| compound | symmetry | theory | volume [Å3/atom] |
|---|---|---|---|
| Co2HfAl | Fm-3m | DFT (r2SCAN) | 13.7 |